Computed values

When B on C's site next to Be on Si's site in 4H-SiC (space group P63mc) (4H polytype, charge -2, spin 1/2, on the hexagonal site of Si and the quasi-cubic site of C, about Cs symmetry, nucleus: Be with 3 C at 1.85 Å and 1 B at 2.12 Å, part of the defect, 2.12 Å from the atom with the most spin) is calculated with DD-PBE0 on HSE06 geometries, the A_iso(⁹Be) is -6.33 MHz, the ⁹Be dipolar HFC constant A_dip (A∥ = A_iso + 2A_dip) is -3.32 MHz, the CQ(⁹Be) is 1.08 MHz and the local spin population from Voronoi analysis is 0.164 electrons.